First-principles data

HISS gives silicon-site zinc in zincblende SiGe (ordered alloy, total magnetic moment 2 μB for q = 0 and 1 μB for q = -1) (remark: the spin is unsure; this method missed its lab check) a transition level above valence band (0/-1) of 0.16 eV and a transition level below conduction band (0/-1) of 1.19 eV.

DFT (PBEsol) gives Au solute substituting for Ag at the edge dislocation with Burgers vector 1/2⟨110⟩ in cubic Ag (silver) (space group Fm-3m) (1/2⟨110⟩(111) slip system, dislocation line along ⟨112⟩, one defect every 9.9 Å along the dislocation) a distance from Au to its nearest atom (at the core) of 2.73 Å, a Löwdin charge of Au (at the core) of 0.09 e, a distance of its best site from the core's centre of 5.5 Å and an excess Voronoi volume of its best site in the clean core of -2.0 %.

transition-state theory on r2SCAN+rVV10 predicts that the reaction H2O(g) + C2H5* → OH* + C2H6(g) (exchange with a surface group; the molecule's H atom bonds to the surface group's C atom, and the rest of the molecule stays on the surface) at a surface In atom on H-terminated InN(0001) apart from the reaction site (0.75 ML H coverage, H on an adjacent In, 1.30 nm² surface cell) (remark: not checked against measurements) has a log10 of the rate of crossing the barrier in s⁻¹ (from the gas at 1 Torr, per free site, 400 °C) of 4.8, a log10 of the rate of crossing the barrier in s⁻¹ (from the gas at 1 Torr, per free site, 550 °C) of 4.4, a log10 of the rate of crossing the barrier in s⁻¹ (from the gas at 1 Torr, per free site, 700 °C) of 4.2, a log10 of the rate constant of crossing the barrier in s⁻¹ (from the adsorbed state, 400 °C) of 7.0, a log10 of the rate constant of crossing the barrier in s⁻¹ (from the adsorbed state, 550 °C) of 8.0 and a log10 of the rate constant of crossing the barrier in s⁻¹ (from the adsorbed state, 700 °C) of 8.7.

r2SCAN+rVV10//rev-vdW-DF2 predicts that the reaction WF6(g) + 3 H2O(g) → W(s) + 3/2 O2(g) + 6 HF(g) (remark: this method missed its lab check, putting depositions too far uphill) has an electronic reaction energy of 10.38 eV, a reaction free energy with each gas at 1 bar (200 °C) of 7.86 eV, a reaction free energy with each gas at 1 bar (300 °C) of 7.38 eV and a reaction free energy with each gas at 1 bar (400 °C) of 6.90 eV.

DD-PBE0 on HSE06 geometries predicts that the germanium–vacancy pair in cubic diamond (carbon) (charge +1, spin 1/2, about C2h symmetry, nucleus: C with 3 C at 1.51 to 1.53 Å and 1 Ge at 2.02 Å, with the most spin, mean of 2 alike) has an isotropic ¹³C hyperfine coupling a of 78.7 MHz, an axial ¹³C hyperfine coupling b (A∥ = a + 2b) of 25.7 MHz and a net spin on the atom (in its Voronoi cell) of 0.219 electrons.

RPBE//r2SCAN+rVV10 predicts that the removal of one surface atom as SiF3(g) on 4H-SiC(000-1), with one H on each top C atom, after adsorbing 3.1 HF per nm² (0.98 nm² cell) (remark: not checked against measurements; a rebuilt layer, which a real surface needn't reach; an upper bound; on the hexagonally stacked one of this polytype's two terraces) has a removal energy (at the easiest site found, with any ligands taken from the surface) of 3.24 eV.

DFT (r2SCAN) predicts that an extra Ni atom in organosilicate glass (SiCOH) with one methyl group to three Si (charge +2, mean over cells' lowest sites) (remark: the glass is a bond-switching model) has a Bader charge of Ni of 1.36 e and a net spin moment of 2 μB.

RPBE//rev-vdW-DF2 predicts that the reaction Ta(NH2)Cp2* → Ta(NH2)(Cp)* + (Cp)* on N-terminated ε-TaN(10-11) has an activation barrier from the adsorbed reactant of 0.21 eV.

LAK on r2SCAN geometries predicts that an O atom (bonded to 1 Ga and 3 Zn; 3.08 Å from the defect) at an O vacancy (charge 0; the missing O was bonded to 4 Zn; nearest metals Zn at 1.5 Å, Zn at 1.7 Å, Zn at 2.4 Å, Zn at 2.9 Å and Zn at 3.0 Å) in non-crystalline Ga-Zn oxide of metal composition Ga:Zn = 1:5 (remark: such values missed their lab check; a learned potential made the glass; includes a lasting rearrangement of the glass) has a quadrupole coupling C_Q of ¹⁷O of -2.95 MHz.

LDA on r2SCAN+rVV10 geometries gives a t-Hf0.5Zr0.5O2 (101) slab in vacuum (P42/nmc, 6 cation layers) (indexed on a 3.6 × 3.6 × 5.2 Å cell, Hf and Zr in alternate planes, with 2 H2O taken up on each face, doped with 1 La for Hf and 1 interstitial H per 45 Å² cell, dopants in the outermost cation layer at the face with the higher vacuum level before doping) (remark: not checked against measurements) a solution energy (taking up hexagonal La2O3 and H2O and giving off monoclinic HfO2) of -1.747 eV per La.

r2SCAN with HSE06 band edges predicts that interstitial Cr in zinc-blende ZnS (space group F-43m) (with the pure elements as reservoirs) (remark: a lower state may be missing; not checked against measurements) has a formation energy with Fermi level in mid gap of 1.96 eV and a most stable charge with Fermi level in mid gap of 1 e.

PBEsol ΔSCF on r2SCAN+rVV10 geometries gives a Si atom (bonded to 4 F, and to O of the surface) of intact adsorbed SiF4 on anatase TiO2(001) hydroxylated to 4.7 terminal OH groups/nm² (0.78 nm⁻² coverage) (remark: its lab check passed, but had no case like this; the real surface's full reconstruction is left out) a core-level Si 2p3/2 binding energy (from the vacuum level of the adsorbate-free surface, calibrated to one measured line) of 108.97 eV.

LAK on r2SCAN geometries predicts that an O atom (bonded to 1 In and 2 Ga at 1.84 to 2.13 Å) in amorphous In-Ga-Zn oxide (In:Ga:Zn = 2:3:1) (defect-free, quenched sample 5) (remark: such values missed their lab check; a learned potential made the glass) has a quadrupole coupling C_Q of ¹⁷O of 4.21 MHz.

DD-PBE0 on HSE06 geometries gives oxygen-site nitrogen paired with hafnium-site tin in monoclinic hafnium oxide (charge 0, spin 1/2, on the O site with 3 Hf at a mean 2.08 Å, about C1 symmetry, nucleus: Sn with 5 O at 2.03 to 2.15 Å and 1 N at 2.06 Å, part of the defect, 2.06 Å from the atom with the most spin) (remark: this charge is never the stable one; the isotropic part lacks core polarization) an isotropic ¹¹⁹Sn hyperfine coupling a of 472 MHz and an axial ¹¹⁹Sn hyperfine coupling b (A∥ = a + 2b) of 9.87 MHz.

r2SCAN+rVV10 gives a top Zr atom (originally bonded to 6 O) carrying 3 CH3COO (the surface has 3 H on its O atoms) on bare monoclinic ZrO2(-111) (1.33 nm² cell) (remark: a state may be metastable) an outward displacement of the Zr atom of 0.06 Å.

HSE06 on r2SCAN geometries predicts that a Ga atom (bonded to 4 O; 2.67 Å from the defect) at an O vacancy with one H 3.5 Å away (charge -1; as H on metal; the missing O was bonded to 2 In and 1 Zn; the metals nearest to the vacant site are In at 1.6 Å, Zn at 1.7 Å, Zn at 1.8 Å, In at 3.6 Å and Zn at 4.0 Å) in amorphous In-Ga-Zn-O (In:Ga:Zn = 2:1:2) (remark: such values missed their lab check; a learned potential made the glass; metals trap two of the electrons, and in HSE06 such forms are almost never as stable as charge +1) has a quadrupole coupling C_Q of ⁷¹Ga of 15.7 MHz.